DFT results

[r2SCAN+D3(BJ)] CuSO4 (P21/m), 2D sheet, 3-layer-thick film (remark: not the ground state): theoretical energy band gap = 1.12 eV
[r2SCAN+SOC] Au4LaCa3 (Im-3m): electronic DOS in a window of about ±0.4 eV centered on the Fermi energy = 0.598 states/eV per atom
[optB88-vdW] tetragonal YC2 (I4/mmm), Ge dopant on a C site, site fraction 1/16 (remark: doubtful: it includes the strain energy of another functional's geometry): energy of substitution = 2.13 eV
[PBEsol] GaAg2BO4 (I-4): B0 = 154 GPa
[HSE06] Sc4Ru3Si, (110) film, about 9 Å thick (on the ordered crystal's own axes), with Ni for the outermost Ru: workfunction = 3.88 eV
[HSE06] Co2NbTe3 (P21/m), neutral Te monovacancy (next to 3 Co and 2 Nb), 24-atom cell, chemical potentials of the pure elements (remark: doubtful: it includes the strain energy of another functional's geometry): defect formation energy = 1.87 eV
[r2SCAN] PtCa2O4 (Cmmm), neutral O monovacancy (4-fold site), 28-site supercell: theoretical width of the largest electronic gap close to EF = 0.966 eV, theoretical HOMO-LUMO energy gap ΔEHL = 0.802 eV
[SevenNet-0 (machine-learned potential)] PtRu5CoNb5 (Imm2) (remark: doubtful: it relaxed to a cell whose proportions differ from the given one's by over 8%): formation enthalpy = -0.23 eV per atom
[r2SCAN+D3(BJ)] ordered Zr0.5Ti0.5Se2 (P2/m), As dopant on a Se site (next to 1 Ti and 2 Zr), site fraction 1/16: unit-cell parameter a = 6.001 angstrom, cell length b = 3.666 angstrom, lattice parameter c = 6.358 angstrom, avg. dopant–NN distance (3 neighbors) = 2.603 angstrom, per-atom volume change ΔV/V0 = -1.545 %
[r2SCAN] AsP, sheet: unit-cell parameter a = 3.433 angstrom, cell length b = 5.929 angstrom, thickness between the outermost atoms = 1.428 angstrom
[r2SCAN] Ti2CoCu (Fm-3m), Ni substituting for Cu, 1 in 8: electronic DOS in a window of about ±0.4 eV centered on the Fermi energy = 1.099 states/eV per atom
[vdW-DF2] GaZn2CuSe4 (R3m), neutral Zn monovacancy (site 2 of 2), 32-atom cell, chemical potentials of the pure elements (remark: doubtful: it includes the strain energy of another functional's geometry): defect formation energy = -0.40 eV